Simulation summary

Task: estimate the DFT-r2SCAN result for CoSc4AlNb6O24 (#2).
Answer: calculated band gap 1.74 eV

Task: estimate the r²SCAN+rVV10 result for a (0001)-oriented surface of GeNb2MoS6 (#193).
Answer: E_vac − E_VBM 4.42 eV

Q: What does DFT-r2SCAN give for the (001) surface of Mg2Pt13Ag5 (C2/m) (slab: large)?
A: The r2SCAN-calculated adsorption energy E_ads for H2O is -0.37 eV, the r2SCAN-calculated adsorption energy E_ads for NH3 is -0.99 eV and the r2SCAN adsorption energy difference (H2O minus NH3) is 0.61 eV.

Q: What does DFT-r2SCAN give for Na4Nb2S11 (sodium niobium sulfide) (#5)?
A: The E_f is -0.93 eV per atom.

Task: estimate the DFT-HSE06 result for CaCu12Be5Ge6Se24 (C2).
Answer: ρ 5.21 g/cm³ and decomposition energy ΔE_d (compound minus competing phases) 40 meV per atom

Task: estimate the DFT-HSE06 result for KNaTa2O6 (potassium sodium tantalum oxide) (#160).
Answer: magnetic moment 0.00 Bohr magnetons per atom

Q: What does DFT-r2SCAN give for Mn2FeRh4Sb (I4/mmm)?
A: The largest atom-resolved magnetic moment is 4.06 Bohr magnetons, the magnetization is 1.46 T, the absolute spin polarisation at the Fermi level is 7 % and the magnetic energy difference ΔE = E_other − E_FM (lowest-energy other order) is 37 meV per magnetic atom.

Q: What does DFT-r2SCAN give for Pd3Zn23 intermetallic (#174)?
A: The ρ is 8.33 g/cm³, the decomposition energy ΔE_d (compound minus competing phases) is 14 meV per atom, the cohesive energy is 1.96 eV per atom and the DOS at E_F is 0.22 per eV per atom.